Calculated properties

1. C12H11CdCl2N5O3 (P-1): r²SCAN+rVV10 hole mass 30° off [11−1] 1.0 m0, hole mass 4° off [1−11] 4.3 m0
2. jarandolite CaB3O4(OH)3: DFT (r2SCAN) hole eff. mass (b direction) 7.3 m0, hole mass 12° off [101] 8.6 m0, hole mass 20° off [10−1] 16 m0